formula	symmetry	theory	formation energy from the elements [eV per atom]
ThGeTe	#129	r²SCAN	-1.10